Computed values

crystal, symmetry, method, result
HfAu6In, "C2/m, monoclinic", r²SCAN, "unscreened free-electron (Drude) plasma energy 4.13 eV; minimum principal-axis bare plasma energy ħω_p,min 3.21 eV; first (lowest) plasmon energy 11.37 eV; plasmonic quality factor −ε1/ε2 at 633 nm 0.44; solar absorptivity of the opaque material 35 %; light transmittance τv of a 10 nm layer 19 %"
IrZn4, "C2/c, monoclinic", r²SCAN, "unscreened free-electron (Drude) plasma energy 3.87 eV; minimum principal-axis bare plasma energy ħω_p,min 3.43 eV; first (lowest) plasmon energy 15.83 eV; solar absorptivity of the opaque material 44 %; light transmittance τv of a 10 nm layer 24 %; bandwidth of hyperbolic dispersion 0.00 eV"